{"formula": "N_O defect in amorphous InGaZnO4 with a low mass density of 5.24 g cm⁻³", "case": "O site, original bond lengths 1.82 Å (Ga), 2.15 Å (In), 2.19 Å (In)", "xc": "HSE06 (relaxed in HSE06)", "remark": "a learned potential made the glass; not checked against measurements, and a related check on crystals missed; one site in one model", "donor ionization energy (+/0) [eV]": 1.44, "trap depth Ec − Et (0/-) [eV]": 0.47, "trap level Et − Ev (+/-) [eV]": 1.68, "trap level Et − Ev (+/0) [eV]": 1.20, "acceptor ionization energy (0/-) [eV]": 2.17}
{"formula": "OH-terminated amorphous SiO2 (4.1 OH nm⁻²)", "case": "Sn atom (in C8H25N4Sn; bonded to 4 N, and to O of the surface) of reacted Sn(NMe2)4 (turned into C8H25N4Sn (with H from the slab, on O)), at a coverage of 0.69/nm²", "xc": "r²SCAN ΔSCF on r²SCAN+rVV10 geometries", "remark": "not checked against measurements; one small patch, and a learned potential made the glass; the surface is metastable, as it has a lower form; other products may be lower", "core-level Sn 3d5/2 binding-energy shift (relative to Sn bonded to 4 N in gaseous Sn(NMe2)4) [eV]": 0.62, "initial-state part of the Sn 3d5/2 shift (relative to Sn bonded to 4 N in gaseous Sn(NMe2)4) [eV]": 1.23, "final-state (screening) part of the Sn 3d5/2 shift (relative to Sn bonded to 4 N in gaseous Sn(NMe2)4) [eV]": -0.61}